HSE06 hybrid DFT predicts that the (110) surface of tetragonal W₂NbTa in P4/mmm (4.5 Å slab) (remark: doubtful) has a density of states within about 0.2 eV of the Fermi energy of 0.967 states/eV per atom.
r²SCAN+rVV10 gives a neutral Sn vacancy (6-fold site) in SnSTe in Imma (36-atom cell, from the pure elements) (remark: doubtful: it includes the strain energy of another functional's geometry) a defect formation enthalpy ΔHf of 2.22 eV.